Calculated properties

compound & symmetry & case & functional & energy liberated on incorporation of H$_2$O [eV per molecule] & first-step H$_2$O uptake by mass [%] \\
\hline
UCd$_3$O$_6$ & No. 14 & species: H2O & DFT (r2SCAN) & 0.79 & 5.4 \\